Simulation summary

compound & theory & result \\
\hline
AuCu (B2) for Cu richness = 0 & PBE surface energies in the Wulff construction & percentage of exposed {100} facets 2.36 %; exposure percentage of the dominant crystal planes 45.6 % \\
YZn (B2) at Zn richness 0.6 & VASP (PBEsol) & percentage of exposed {100} facets 22.3 %; mean electron work function 3.38 eV; average surface stress f 0.723 N/m \\
AgMg (B2) for Mg richness = 0.5 & PBE surface energies in the Wulff construction & percentage of exposed {100} facets 22.1 %; exposure percentage of the dominant crystal planes 70.1 % \\
YMg (B2) at Mg richness 1 & PBE surface energies in the Wulff construction & percentage of exposed {100} facets 17.7 %; exposure percentage of the dominant crystal planes 61.2 % \\
AuGa2 (C1) at Ga richness 0.8 & VASP (PBEsol) & percentage of exposed {100} facets 0.388 %; exposure percentage of the dominant crystal planes 63.5 %; workfunction spread 72 meV; average surface stress f 1.41 N/m \\
RhMg (B2) for Mg richness = 0.8 & VASP (PBEsol) & percentage of exposed {100} facets 100 %; mean electron work function 3.16 eV; workfunction spread 0 meV; average surface stress f -0.143 N/m \\
Al3Zr in the L1_2 structure at zirconium richness 0.5 & our DFT code (PBE, five facets) & percentage of exposed {100} facets 11.6 %; exposure percentage of the dominant crystal planes 83.9 %; mean electron work function 4.35 eV; average surface stress f 2.54 N/m \\
Pd3Y in the L1_2 structure at yttrium richness 0.36 & our DFT code (PBE, five facets) & percentage of exposed {100} facets 20.7 %; workfunction spread 329 meV; average surface stress f 0.896 N/m \\